DFT results

* interstitial H near the interface of SiO2 on Si0.5Ge0.5(001) strained to Si, 5.6 Å into the amorphous SiO2 from interface 1, bonded to 1 O at charge +1, bonded to 1 Si at charge -1: r2SCAN meta-GGA (remark: one site in one model; its depth differs with its charge; the same calculation in HSE06 missed its lab check) +1/-1 trap level above the Si0.5Ge0.5 valence band edge 0.13 eV